Computed values

We ran TM on a 2D form of SnZrSe4 (remark: doubtful) and found that its E_vac − E_CBM is 4.5 eV.
We ran HSE06 on the (010) surface of disodium peroxide [Immm] (14.5 Å thin film) and found that its mean nearest-neighbor separation is 1.891 Å, its separation of the film's two opposite outermost atomic planes is 13.31 Å and its minimum atomic pair distance r_min is 1.494 Å.
When the (100) surface of Mo6WNb2 [C2/m] (12.1 Å thin film) is calculated with WC, the density of states N(E) averaged over approximately E_F ± 0.2 eV is 0.689 states/eV per atom.
When the (100) surface of Ti2PbO5 [Pmmn] (5.6 Å thin film) is calculated with HSE06, the calculated minimum direct energy gap is 4.071 eV.
We ran r2SCAN on Ga2ZnRh4Mg [P4/mmm] and found that its density of states N(E) averaged over approximately E_F ± 0.4 eV is 0.300 states/eV per atom.
When the (010) surface of Y6P5As [C2/m] (11.9 Å thin film) is calculated with HSE06 (remark: doubtful: it includes the strain energy of another functional's geometry), the surface energy per unit area is 1.6 J/m^2.
We ran HISS+SOC on the (110) surface of HfTa3Si2 [Fmm2] (8.8 Å film) (remark: doubtful: it includes the strain energy of another functional's geometry) and found that its surface energy per unit area is 2.8 J/m^2.
We ran PET-OMat-S (machine-learned potential) on NbHf5B4 [P4/m] and found that its B_0 is 166 GPa.